Calculated properties

Crystal; Space group; System; Method; Remark; ΔBE(Hf 4f) vs. defect-free bulk [eV]
monoclinic HfO₂; P2₁/c; scandium-for-hafnium substitution (Sc_Hf), charge -1, atom: Hf with 7 O at 2.02 to 2.27 Å, 3.3 Å from the defect; HSE06 ΔSCF on r2SCAN geometries; "such values missed their lab check, which had only other elements; the frozen core may make Hf's shifts 10 to 20% too large"; -0.29